{"compound": "Ti5Si3", "space_group": "P63/mcm", "system": "Cu migration by the vacancy mechanism, on Ti's site, paired with a vacancy of Ti", "method": "optB86b-vdW on r²SCAN geometries", "remark": "the same calculation in r2SCAN missed its lab check", "activation energy of diffusion at a fixed vacancy concentration [eV]": 2.24}
{"compound": "amorphous SiO₂ surface with an OH density of 4.1 nm⁻²", "system": "reaction [CH3O3S]* + MoO2Cl2 → Cl* + [CH3O3S]MoO2Cl at a full inhibitor layer of methanesulfonic acid (bound by MeSO3H + OH* → CH3SO3* + H2O; 3.4 per nm²), 1.45 nm² cell", "method": "rev-vdW-DF2//r²SCAN+rVV10", "remark": "not checked against measurements; an unconfirmed saddle; one patch of a glass that a learned potential made; the slab has a lower form", "apparent barrier (transition state vs. separated reactants) [eV]": 1.04, "activation barrier from the adsorbed state [eV]": 1.49}
{"compound": "ZnInGaO₄", "space_group": "R3m, rhombohedral", "system": "point defect Fe_In, ordered model, neutral, 5 unpaired electrons, 1e20 defects/cm³", "method": "r²SCAN + T-matrix and Boltzmann transport", "remark": "this method missed its lab check; leaves out scattering by the defect's spin or reorientation; the real, disordered material conducts heat much less well", "average inverse relaxation time for phonon-defect scattering at 0.5 THz (force-constant change ΔK only) [ns⁻¹]": 0.0028, "average inverse relaxation time for phonon-defect scattering at 1 THz (force-constant change ΔK only) [ns⁻¹]": 0.045, "average inverse relaxation time for phonon-defect scattering at 1.5 THz (force-constant change ΔK only) [ns⁻¹]": 0.23, "average inverse relaxation time for phonon-defect scattering at 2 THz (force-constant change ΔK only) [ns⁻¹]": 0.71, "average inverse relaxation time for phonon-defect scattering at 3 THz (force-constant change ΔK only) [ns⁻¹]": 17, "average inverse relaxation time for phonon-defect scattering at 4 THz (force-constant change ΔK only) [ns⁻¹]": 30}
{"compound": "pristine Ru(0001)", "system": "reaction benzaldehyde → C7H5O* + H* (by C-H scission), 1.01 nm² cell, gas at 10 Pa", "method": "transition-state theory on r²SCAN+rVV10", "remark": "this method missed its lab check on sticking probabilities; assumes that the H is carried off", "common logarithm of the net per-site reaction rate in s⁻¹ at 150 °C, competition from other reactions ignored": 4.4, "common logarithm of the net per-site reaction rate in s⁻¹ at 250 °C, competition from other reactions ignored": 4.3, "common logarithm of the net per-site reaction rate in s⁻¹ at 350 °C, competition from other reactions ignored": 4.3, "common logarithm of the net per-site reaction rate in s⁻¹ at 450 °C, competition from other reactions ignored": 4.3}
{"compound": "reaction CN* → C* + N* on Si-terminated CoSi2(111) precovered with 16.1 Si per nm²", "system": "1.12 nm² cell", "method": "rev-vdW-DF2", "remark": "this method missed its lab check on clean surfaces' barriers; the surface itself rearranges; the saddle has no imaginary mode on a rigid slab; the products may have a lower form, or attract", "reverse activation energy relative to the separately adsorbed products [eV]": 0.60}
{"compound": "HBr adsorbed at the a-HfO₂ surface with an F density of 6.7 per nm²", "system": "coverage 0.84 per nm², intact", "method": "rev-vdW-DF2//r²SCAN+rVV10", "remark": "not checked against measurements; one small patch, and a learned potential made the glass; the surface is metastable, as it has a lower form; at best metastable, as a reacted form is lower in r2SCAN+rVV10; a bond of the surface opens", "adsorption energy E_ads (negative = exothermic) [eV]": -0.50}
{"compound": "Hf–O bond cleavage in Hf(OH)₃-OHf(OH)₃ (a cluster model of HfO₂) by HF₂⁻ in aqueous solution", "system": "3 further explicit waters, etchant at 1 mol/L, a path on which the metal first binds the new group", "method": "ωB97M-V/C-PCM//B3LYP-D4", "remark": "this method missed its lab check; includes the metal's uptake of water; the metal may hold too few waters; forms with a further bridge, which can be much lower, were left out", "IM3 free energy (ΔG) measured from the separate reactants at 25 °C with a new group other than water attached to the metal before bond cleavage [kJ mol⁻¹]": -224.2, "G_rel of the 4th TS (Hf–O bond-breaking step, 25 °C, separated reactants as reference) [kJ mol⁻¹]": -170.2, "ΔG of the product complex vs. separated reactants (25 °C) [kJ mol⁻¹]": -173.0}
{"compound": "HfZrO₄", "space_group": "Pc, monoclinic", "system": "point defect Y_Hf, net spin 1 μB at charge 0 and 0 μB at charge -1", "method": "hybrid DFT (HSE06)", "remark": "the same atoms are lower as another defect; such values missed their lab check", "effective phonon energy at charge 0, 0/-1 configuration coordinate [meV]": 27, "Franck–Condon energy E_FC in final charge state -1, from the ground-state geometry of initial charge state 0 [eV]": 1.36, "S (q = -1, from the q = 0 geometry)": 39, "effective phonon energy at charge -1, 0/-1 configuration coordinate [meV]": 31, "FWHM at 0 K of the luminescence from electron capture by a centre of charge 0 [eV]": 0.58}
{"compound": "β-Ga2O3", "space_group": "C2/m", "system": "interstitial N, charge 0, at a 3-fold site of O, C1 symmetry, atom: the defect's N, with 1 O and 2 Ga as neighbours", "method": "DFT (r2SCAN)", "Einstein wavenumber ν̃_E in the stiffest direction with the remaining atoms held fixed [cm⁻¹]": 940, "middle principal Einstein frequency of the atom with the rest of the lattice held fixed [cm⁻¹]": 761, "ν̃_E (softest axis, all other atoms fixed) [cm⁻¹]": 308}
{"compound": "peracetic acid (PAA) oxidation of the Si–Si bond of the Si model cluster Si(SiH₃)₂F–SiH₃ in aqueous solution", "system": "3 further explicit waters, etchant at 1 mol/L, multistep oxidation", "method": "LC-ωPBE-D3(BJ)/SMD//B3LYP-D4", "remark": "this method missed its lab check", "Gibbs free energy of the reactant complex relative to the separated reactants at 25 °C [kJ mol⁻¹]": 24.5, "G_rel of the intermediate (adduct, 25 °C, separated reactants as reference) [kJ mol⁻¹]": 46.8, "free energy of the second transition state (formation of the Si-O bond, cleavage of the Si-Si and O-O bonds and 2 hydrogen transfers) with respect to the isolated reactants at 25 °C [kJ mol⁻¹]": 97.7, "ΔG of the product complex vs. separated reactants (25 °C) [kJ mol⁻¹]": -492.3}
{"compound": "gas-phase reaction GaH2(vinyl) → GaH + C2H4", "method": "PBE0-D3(BJ)", "remark": "not checked against measurements", "reaction enthalpy at 298 K [kJ mol⁻¹]": 64.1, "reaction entropy at a temperature of 298 K and a pressure of 1 bar [J/(mol K)]": 122}
{"compound": "Si(100)-(2×1), with one OH and one H on each dimer, and every OH on the same side of the row", "system": "C atom (in a molecule with no bond to the surface; bonded to 2 H, O and C) of intact adsorbed EtOH, coverage 0.85 per nm²", "method": "PBEsol ΔSCF on r²SCAN+rVV10 geometries", "remark": "not checked against measurements", "core-level C 1s binding-energy shift (relative to C bonded to 2 H, O and C in gaseous EtOH) [eV]": -1.53}
{"compound": "monoclinic ZrO₂", "space_group": "P2₁/c, monoclinic", "system": "(N_O–Si_Zr) defect complex, charge +3, at a 3-fold site of O, C1 symmetry, local vibrational mode: the only one", "method": "DFT (r2SCAN)", "KE(defect N)/KE(mode)": 0.58, "mode kinetic energy fraction on O at 1.41 Å from the defect's N": 0.26, "mode kinetic energy fraction on O at 1.45 Å from the defect's N": 0.11, "KE(defect Si)/KE(mode)": 0.03}
{"compound": "first intermediate in the aqueous cleavage of the P-O bond of PO(OH)2-OPO(OH)2 (a cluster model of phosphosilicate glass) by HF with H3O⁺", "system": "3 further explicit waters, etchant at 1 mol/L, its parts already together, associative path; at this point: adduct", "method": "B3LYP-D4/C-PCM", "length of the P–O bond to the leaving group [Å]": 1.755, "P–F bond distance (new bond) [Å]": 1.722, "angle between the newly bound group and the leaving group at the reaction center [°]": 171}
{"compound": "ZrCl₂(NSi₂H₆) + Cl channel of gas-phase ZrCl₃(NSi₂H₆) dissociation", "method": "ωB97M-V//ωB97X-D3(BJ)", "remark": "not checked against measurements", "bond dissociation energy (BDE) at 0 K [eV]": 4.97}
{"compound": "surface dissociation step C₂H₄(ad) → 2 CH₂(ad) on molybdenum(110)", "method": "harmonic transition-state theory on RPBE//rev-vdW-DF2", "log10 of the rate constant of the forward reaction in s⁻¹ at 200 °C": 4.1, "log10 of the rate constant of the forward reaction in s⁻¹ at 300 °C": 5.7, "log10 of the rate constant of the forward reaction in s⁻¹ at 400 °C": 6.9, "log10 of the reverse rate coefficient in s⁻¹ per surface site at 300 °C, for unit coverages of the reacting species": 2.1, "log10 of the reaction probability per incident gas molecule at 300 °C": -2.8}
{"compound": "AlN(0001), with NH2 on three in four of the top Al atoms and NH3 on the rest", "system": "reaction N-H* + MoO2(acac)2 → N-MoO2(acac)* + Hacac (MoO2(acac)2 = bis(acetylacetonato)dioxomolybdenum), 1.00 nm² cell, gas at 10 Pa", "method": "transition-state theory on optB88-vdW//r²SCAN+rVV10", "remark": "r2SCAN+rVV10 missed its lab check on sticking probabilities; a higher saddle may lie on the way; an unconfirmed saddle; an upper limit; from a constrained structure, not a true saddle; the polar slab has an unscreened field", "log10 of the reactive sticking coefficient at 250 °C": -14.5}
{"compound": "adlayer of NbCp on Si-terminated NbSi2(10-12)", "system": "2.05 nm² cell", "method": "optB88-vdW//rev-vdW-DF2", "remark": "not checked against measurements; the surface itself rearranges; lies above a mixture of thinner and denser layers in rev-vdW-DF2", "average formation energy per adsorbate with respect to solid Nb, CH₄ gas and H₂ gas, 4.4 adsorbates/nm² [eV]": 4.63}
{"compound": "Al", "space_group": "Fm-3m", "system": "Nb on Al's site at the intrinsic stacking fault on (111)", "method": "r²SCAN (VASP)", "remark": "not checked against measurements; the reference site may not be converged", "segregation energy at the site closest to the fault plane (negative = bound) [eV]": -0.130}
{"compound": "MgO", "space_group": "Fm3̄m, cubic", "system": "point defect V_Mg, charge 0, spin 1, about D4h symmetry, nucleus: O with 5 Mg at 2.01 to 2.06 Å, 3.05 Å from the atom with the most spin, mean of 4 alike", "method": "r²SCAN on HSE06 geometries", "remark": "HSE06, which gave the structure, may spread the hole too far; in a test radical the isotropic part was over 25% off the all-electron value", "¹⁷O isotropic hyperfine coupling constant [MHz]": -4.72, "axial component of the ¹⁷O hyperfine tensor, (A∥ − A_iso)/2 [MHz]": 3.47}
{"compound": "amorphous phase of In-Ga-Zn-O with 2:3:1 cation stoichiometry", "system": "O atom (bonded to 3 Ga; 3.58 Å from the defect) at interstitial H (charge -1; as a hydroxyl; nearest metals Zn at 2.5 Å, Ga at 2.5 Å, Ga at 2.6 Å, Ga at 2.8 Å and Ga at 3.2 Å)", "method": "DFT (r2SCAN)", "remark": "such values missed their lab check; a learned potential made the glass; metals trap two of the electrons, and in HSE06 such forms are almost never as stable as charge +1", "C_Q(¹⁷O) [MHz]": 5.40, "EFG tensor asymmetry": 0.35}
{"compound": "alpha-Al₂O₃", "space_group": "R3̄c, rhombohedral", "system": "point defect La_Al, charge +1, spin 1/2, about C1 symmetry, nucleus: O with 4 Al at 1.84 to 1.99 Å, 2.75 Å from the atom with the most spin", "method": "hybrid DFT (HSE06)", "PAW-sphere p spin population of the atom [electrons]": 0.022}
{"compound": "first transition state in the aqueous cleavage of the Si-C bond of Si(OH)3-CH2OH (a cluster model of a low-k film, as made or after a plasma) by HF2⁻", "system": "3 further explicit waters, etchant at 1 mol/L, associative path; at this point: Si-F forms", "method": "ωB97M-V/SMD//B3LYP-D4", "WBI of the Si–C bond to the leaving group": 0.77, "IAO net charge q(Si) of the central atom [e]": 1.79, "IAO charge q(C) of the leaving atom [e]": -0.46, "Wiberg bond index (WBI) for the incipient Si–F bond": 0.19}
{"compound": "amorphous gallium zinc oxide with an atomic Ga:Zn ratio of 1:1", "system": "H atom (neighbours Zn at 1.66 Å (which has 3 O), Zn at 1.88 Å (4 O); nearest O at 2.56 and 2.57 Å) at interstitial H (charge -1; as H on metal; nearest metals Zn at 1.7 Å, Zn at 1.9 Å, Zn at 2.3 Å, Zn at 2.8 Å and Zn at 3.0 Å)", "method": "DFT (r2SCAN)", "remark": "such values missed their lab check, which had only other elements; a learned potential made the glass; usually not the lowest form at this charge; includes a lasting rearrangement of the glass", "²H C_Q [MHz]": -0.034, "EFG tensor asymmetry": 0.89}